Calculated properties

formula, space group, system, theory, remark, result
Zr in place of one Cu atom 3.6 Å below the Cu(100) surface, -, -, BEEF-vdW on rescaled rev-vdW-DF2 geometries, the same calculation in rev-vdW-DF2 missed its lab check on pure metals, "substitution energy (Zr taken from solid Zr, Cu returned to solid Cu) 0.40 eV; segregation energy (from the like site 5.4 Å deep, negative if this site is favored) 0.08 eV"
InMe3 adsorbed on α-cristobalite SiO2(101) with 4.9 OCH3 per nm², -, "coverage 0.61 per nm², reacted: split into InC2H6 (on O) and C2H6 (with CH3 from the surface, unbound), 1 In-C bond opened", rev-vdW-DF2//r²SCAN+rVV10, not checked against measurements; other products may be lower, reactive adsorption energy from the gas (negative if exothermic) -2.10 eV
amorphous In-Ga-Zn oxide (In:Ga:Zn = 2:3:1), -, "O atom (bonded to 2 In and 2 Ga; 1.92 Å from the defect) at an O vacancy with one H 6.0 Å away (charge -1; as H on metal; the missing O was bonded to 1 In and 2 Ga; the metals nearest to the vacant site are In at 2.0 Å, Zn at 2.3 Å, Ga at 2.5 Å, Ga at 3.0 Å and In at 3.1 Å)", r2SCAN, "not checked against measurements; a learned potential made the glass; it may ionize in a larger cell; metals trap two of the electrons, and in HSE06 such forms are almost never as stable as charge +1; without the cell's charged background, about 0.2 eV higher per unit of positive charge; with the core hole its sign may differ", initial-state O 1s binding-energy shift (relative to its element's mean in the defect-free film) -0.21 eV; initial-state O 1s binding-energy shift (relative to the same atom without the defect) -0.47 eV
tin dioxide (SnO2), P42/mnm, "rutile-type, (110)[001] shear, all other stress components relaxed", r2SCAN, -, shear modulus (at small strain) 99 GPa
CuAu-type In0.5Ga0.5As, -, "defect pair of substitutional Si on the In site and a Ga vacancy, In and Ga in alternate (001) planes (the real alloy is mostly random), charge -2, atom: As with 1 Ga at 2.43 Å and 2 In at 2.59 to 2.60 Å, 2.2 Å from the defect", r²SCAN ΔSCF, such values missed their lab check; one k-point can split like atoms by about 0.3 eV, core-level As 3d binding-energy shift (relative to the perfect crystal) -1.03 eV; initial-state part of the As 3d shift (relative to the perfect crystal) -1.00 eV; final-state (screening) part of the As 3d shift (relative to the perfect crystal) -0.03 eV
HfZrO4, Pc, "C on O's site next to La on Zr's site, polar orthorhombic phase, Hf and Zr in alternate (001) planes, charge 0, spin 1/2, on the O site with 1 Hf and 2 Zr at a mean 2.11 Å, about C1 symmetry, nucleus: O with 2 Hf at 2.15 to 2.18 Å and 2 Zr at 2.15 to 2.36 Å, 2.55 Å from the atom with the most spin", HSE06, "the sign means little, as η is near 1", quadrupole coupling eQVzz/h of ¹⁷O -1.25 MHz; field-gradient asymmetry η 0.90
gas-phase dissociative electron attachment e⁻ + SeMe(tBu) → SeMe⁻ + tBu, -, -, ωB97M-V//ωB97X-D3(BJ), not checked against measurements, thermochemical threshold energy at 0 K 0.77 eV
reaction of Ga(C2H5)2(NH2) with NH3 to form Ga(C2H5)(NH2)2 and C2H6 in the gas phase, -, -, CCSD(T)//ωB97X-D3(BJ), -, reaction enthalpy at 298 K -53.9 kJ/mol
AlN(0001) with 75% F coverage relative to the top-layer Al sites, -, "Al atom (bonded to 3 Cl, and to 2 F of the surface) of intact adsorbed AlCl3, 1.00 nm⁻² coverage", PBEsol ΔSCF on r²SCAN+rVV10 geometries, "its lab check passed, but had no case like this; the slab has an unscreened polarization field; partly dissociated, with a bond stretched by over 18%; the slab's own field lowers the top's lines by roughly 0.55 eV against the substrate's; at best metastable, as a reacted form is lower; a bond of the surface opens", core-level Al 2p3/2 binding-energy shift (relative to the substrate's own line) 2.26 eV
"missing O atom with Se added, near the boundary of amorphous SiO2 on amorphous InGaZnO4", -, "within non-crystalline InGaZnO4, 0.8 Å from interface no. 1", HSE06, one site in one model; includes a wider rearrangement of the stack; this method missed its lab check, transition level above valence band of amorphous InGaZnO4 (+4/+3) 1.50 eV; transition level above valence band of amorphous InGaZnO4 (+3/+2) 1.60 eV
single Nb-for-Co substitution 3.8 Å under the mixed Co–Si termination of CoSi2(110), -, -, rev-vdW-DF2, "metastable, as the impurity lies lower away from the site", height of Nb above the clean surface's top atoms -3.19 Å; displacement of Nb from the lattice site 0.60 Å; distance from Nb to the nearest Si 2.52 Å; Bader charge of Nb 0.67 e; largest displacement of a host atom 0.84 Å
"WCl5 adsorbed on bare TiN(111), ending in Ti", -, "coverage 1.08 per nm², reacted: split into W (on Ti) and 5 × Cl (on Ti), 5 W-Cl bonds opened", vdW-DF2, the same calculation in r2SCAN+rVV10 missed its lab check; other products may be lower, reactive adsorption energy from the gas (negative if exothermic) -10.70 eV